First-principles data

HSE12s run on Nb2WAlC2 in P63mc, #186, neutral antisite Al on the W sublattice (Al_W), 48-atom cell finished: electronic density of states near the Fermi level (within about 0.4 eV) = 0.296 states/eV per atom